Computed values

crystal; case; method; remark; Bader charge of Si (ground state) [e]; Bader charge of Si (with the core hole, counting its charge) [e]
Si(100)-(2×1):H,OH with one of each on every dimer and all OH along the same edge of the row; "surface Si atom (bonded to O and 2 Si, and to O of the adsorbate; 1.4 Å below the adsorbate-free surface's top heavy atom) beside reacted EtCOOH (inserted into a surface Si-Si bond), θ = 0.85 nm⁻²"; r²SCAN on r²SCAN+rVV10 geometries; other products may be lower; 1.60; 0.87